crystal & case & functional & remark & LTC at 300 K with a 20 nm boundary MFP [W/(m·K)] & LTC at 300 K with a 100 nm boundary MFP [W/(m·K)] & LTC at 300 K with a 1000 nm boundary MFP [W/(m·K)] \\
\hline
beta-SiC & K substituting for Si (K$_\text{Si}$), defect charge +1, spin moment 2 μ$_{B}$, concentration 1·10²⁰ cm⁻³, neglecting scattering by free electrons and holes & PBEsol (partly with r2SCAN force constants) + T-matrix and Boltzmann transport & the same calculation in r2SCAN missed its lab check on dopants that give free carriers; the defect's scattering is probably a little low; leaves out scattering by the defect's spin or reorientation; may not be converged in the phonon mesh & 28.0 & 58.0 & 89.1 \\